Formula & System & Method & Remark & Initial-state O 1s binding-energy shift (relative to its element's mean in the defect-free film) [eV] & Initial-state O 1s binding-energy shift (relative to the same atom without the defect) [eV] \\
\hline
amorphous InGaZnO4 & O atom (bonded to 2 In and 1 Ga; 3.63 Å from the defect) at an O vacancy holding two H (charge +2; as one H on metal and a hydroxyl; the missing O was bonded to 2 Ga and 1 Zn; nearest metals Ga at 2.0 Å, Zn at 2.1 Å, Ga at 2.5 Å, Ga at 3.1 Å and In at 3.4 Å) & r2SCAN & not checked against measurements; a learned potential made the glass; without the cell's charged background, about 0.2 eV higher per unit of positive charge; with the core hole its sign may differ & -0.21 & 0.05 \\